First-principles data

Within r²SCAN, an In–N defect pair (InZn–NSe) in sphalerite ZnSe (charge state 0, C_3v symmetry) is found to have an average N–Zn bond length (3 bonds of the defect N, 64-site supercell, single k-point) of 1.997 angstrom and a net spin magnetic moment of 0 μB.